Simulation summary

BEEF-vdW predicts that TiNb2Mo3 (space group P4/mmm, No. 123) has a density of states within about 0.4 eV of the Fermi level of 1.091 states/eV per atom.
r2SCAN+SOC gives the (10-11) face of Au6Zn8Ga (space group R-3, No. 148) (11.9 Å film) (remark: doubtful: the cells may differ in a second way, such as a distortion that only some of them made, so their differences needn't come from the stated change) a density of states within about 0.2 eV of the Fermi level of 0.269 states/eV per atom.